{"formula": "4H-SiC", "sg": "P63mc", "case": "Mg on Si's site next to Ti on Si's site, 4H polytype, charge -1, spin 1/2, on the quasi-cubic site of Si and the quasi-cubic site of Si, about C1 symmetry, nucleus: Si with 4 C at 1.85 to 1.89 Å, 1.85 Å from the atom with the most spin, mean of 2 alike", "xc": "r2SCAN on HSE06 geometries", "net spin on the atom (in its Voronoi cell) [electrons]": 0.002}
{"formula": "monoclinic HfO2", "sg": "P21/c", "case": "C on O's site next to W on Hf's site, charge -2, spin 1, on the O site with 4 Hf at a mean 2.20 Å, about C1 symmetry, nucleus: C with 1 W at 2.04 Å and 3 Hf at 2.10 to 2.17 Å, part of the defect, 2.04 Å from the atom with the most spin", "xc": "r2SCAN on HSE06 geometries", "net spin on the atom (in its Voronoi cell) [electrons]": 0.089}